{"compound": "BaSi", "space_group": "Pnma", "system": "(010) surface, 6.1 Å film", "method": "DFT-HSE06", "average DOS within approximately ±0.2 eV of the Fermi level [states/eV per atom]": 0.820}
{"compound": "Mg5O6Zn", "space_group": "No. 115", "system": "(110) facet, 4.0 Å thin film", "method": "HSEsol", "calculated minimum vertical band gap [eV]": 2.920}
{"compound": "Fe2Ir3Zn", "space_group": "No. 123", "system": "(101) facet, 10.4 Å thin film", "method": "DFT (LDA)", "average DOS within approximately ±0.2 eV of the Fermi level [states/eV per atom]": 1.082, "spin polarization near the Fermi level [%]": -2.40, "maximum local spin moment [μ_B]": 2.861}
{"compound": "AuRh4Ti3", "space_group": "No. 166", "system": "(10-10) facet, 6.3 Å thin film", "method": "HISS", "average DOS within approximately ±0.2 eV of the Fermi level [states/eV per atom]": 0.429}
{"compound": "ordered In0.25Ga0.75Se", "space_group": "No. 8", "system": "atomically thin sheet, number of layers: 1", "method": "HSE06+D3", "calculated minimum vertical band gap [eV]": 2.747}
{"compound": "AsSU", "space_group": "No. 139", "system": "(100) facet, 5.7 Å thin film", "method": "DFT-HSE06", "WF [eV]": 4.40}
{"compound": "Ag6Ga5Zn", "space_group": "No. 12", "system": "(010) facet, 4.4 Å thin film", "method": "DFT-HSE06", "WF [eV]": 4.44}
{"compound": "Pt2SSe5Ta", "space_group": "No. 8", "system": "atomically thin sheet, number of layers: 1", "method": "HSE06+D3(BJ)", "remark": "doubtful", "WF [eV]": 4.38}
{"compound": "In4PdSr", "space_group": "No. 11", "method": "DFT-HSE06", "average DOS within approximately ±0.4 eV of the Fermi level [states/eV per atom]": 0.332}
{"compound": "PtSe6Ta2", "space_group": "No. 12", "system": "atomically thin sheet, number of layers: 1", "method": "r2SCAN+rVV10", "E_f [eV/atom]": -0.70}
{"compound": "nickel germanate", "space_group": "No. 141", "system": "platinum substitutional on nickel, 1 of 8 replaced", "method": "SCAN+rVV10", "remark": "doubtful: it includes the strain energy of another functional's geometry", "substitution energy [eV]": 4.60}
{"compound": "CuInNi2", "space_group": "No. 139", "method": "DFT-PBEsol", "E_f [eV/atom]": -0.10}
{"compound": "Cu2Se3Si", "space_group": "No. 44", "system": "arsenic substitutional on selenium (next to 3 Cu and 1 Si), 1 of 15 replaced", "method": "DFT-r2SCAN", "substitution energy [eV]": 0.99}
{"compound": "VCoSi", "space_group": "P63mc", "method": "DFT-PBEsol", "average DOS within approximately ±0.4 eV of the Fermi level [states/eV per atom]": 0.626}
{"compound": "ordered Ge2ZnO2Br0.5Cl1.5", "space_group": "No. 1", "method": "r2SCAN+rVV10", "electron band mass [m_e]": 0.64}
{"compound": "HfNSc", "space_group": "No. 156", "system": "neutral vacant hafnium site, cell size N_atoms = 27", "method": "vdW-DF-cx", "average DOS within approximately ±0.4 eV of the Fermi level [states/eV per atom]": 0.752}
{"compound": "Mo8Ta", "space_group": "No. 139", "method": "r2SCAN+SOC", "remark": "doubtful: it includes the strain energy of another functional's geometry", "E_f [eV/atom]": -0.06}
{"compound": "LuScTaNbO8", "space_group": "P2", "method": "B3LYP", "remark": "doubtful: it includes the strain energy of another functional's geometry", "alloy formation enthalpy from the P2 parent compounds LuScTa2O8 and LuScNb2O8 [meV/atom]": -0.711}
{"compound": "S4Se2Sn3", "system": "atomically thin sheet", "method": "DFT-HSE06", "electron affinity χ [eV]": 4.98}
{"compound": "Ta5Mn4Rh", "space_group": "P4/mmm", "system": "(101) surface, 11.8 Å film", "method": "DFT-r2SCAN", "remark": "doubtful: the cells may be in different spin or electronic states, so their differences needn't come from the stated change", "surface energy per unit area [J/m2]": 2.61}
{"compound": "KHBr2", "space_group": "I4/mcm", "system": "(100) surface, 7.3 Å film", "method": "DFT (LDA)", "E_vac − E_VBM [eV]": 7.13}
{"compound": "ordered RhAl1.5In1.5", "space_group": "No. 26", "method": "DFT-PBEsol", "volume per atom [Å³/atom]": 18.0}
{"compound": "Ag2Cu3In", "space_group": "No. 156", "method": "DFT-r2SCAN", "cell length a [Å]": 2.884, "lattice parameter c [Å]": 25.99}
{"compound": "GeNbRu", "space_group": "No. 187", "system": "neutral ruthenium on the niobium site, 36-site supercell, all Δμ = 0 relative to the elemental phases", "method": "DFT-HSE06", "remark": "doubtful: it includes the strain energy of another functional's geometry", "formation energy [eV]": 1.14}